a-InGaZnO₄, O atom (bonded to 1 In and 2 Ga; to 1 In, 2 Ga and 1 Zn without the defect; 2.83 Å from the defect) at an O vacancy (charge 0; the missing O was bonded to 1 In, 1 Ga and 1 Zn; nearest metals Zn at 1.6 Å, Ga at 1.9 Å, In at 1.9 Å, Ga at 2.6 Å and Ga at 3.0 Å) / r2SCAN (remark: not checked against measurements; a learned potential made the glass; with the core hole its sign may differ) / initial-state oxygen 1s core-electron binding energy minus its mean value in the film without defects 0.16 eV / initial-state contribution to the O 1s binding energy shift, referenced to the same atom with no defect present 0.02 eV